r2SCAN gives CaGeIn (P-62m) (using the CaCdGe cell parameters) (remark: doubtful) a DOS near E_F (about ±0.2 eV) of 0.286 states/eV per atom.

PBE predicts that As3Li2 (C2/m) has a volumetric mass density of 3.485 g/cm³, a mean NN distance of 2.483 Å, a unit-cell parameter a of 6.267 Å, a b of 16.27 Å, a unit-cell parameter c of 4.873 Å and a β (conventional cell) of 113.7 degrees.

PBE gives Si2VZr (Pmmm) (using the TiVSi2 cell parameters) a mean NN distance of 2.553 Å and a mean distance d_avg of the 12 nearest atoms from the Zr site of 2.709 Å.

PBE predicts that GePt4Si (P-6m2) has a DOS near E_F (about ±0.2 eV) of 0.446 states/eV per atom.

PBE predicts that Al2AsSb (P-4m2) (-2% biaxial strain parallel to (001)) (remark: without LO-TO splitting) has an ω_max(Γ) of 360 cm⁻¹.

PBEsol predicts that Nb3Si4Zr (Pmm2) has a volumetric mass density of 6.276 g/cm³, a mean NN distance of 2.607 Å, a unit-cell parameter a of 3.592 Å, a b of 7.607 Å, a unit-cell parameter c of 4.670 Å and a mean distance d_avg of the 12 nearest atoms from the Nb site of 2.854 Å.

LDA gives O8TiVW2 (Cm) a DOS near E_F (about ±0.4 eV) of 0.318 states/eV per atom.

r2SCAN predicts that a 2D form of molybdenum(IV) sulfide (under an in-plane biaxial strain of -0.8%) has an electron affinity (EA) of 4.31 eV.

PBE gives Al4AsSb3 (Cm) (-0.75% biaxial strain parallel to (010)) a reciprocal of the direction-averaged inverse hole effective mass of 0.187 m_0, an elastic strain energy of 1.135 meV atom⁻¹ and a direction-averaged in-plane stress σ_ip (positive for tension) of -0.856 GPa.

MACE-MPA-0 (machine-learned potential) gives AlGa2InO6 (R3) (uniaxial strain ∥ [1-100]: -4.5%) an elastic strain energy of 17.25 meV atom⁻¹ and a tension-positive uniaxial stress of -12.10 GPa.

HSE06@PBE gives Cd3SSeTe (Cm) (Cm order with 57% unlike pairs) a computed energy gap of 1.15 eV.

PET-OMat-S (machine-learned potential) gives FeCo (Pm-3m) (on the lattice of TiCo) a polycrystalline shear modulus in the Voigt-Reuss-Hill approximation of 55.32 GPa, a VRH-averaged elastic modulus E of 146.4 GPa, a c11 of 177.5 GPa, a c12 of 118.0 GPa, a c44 of 83.72 GPa and a ν (Hill average) of 0.323.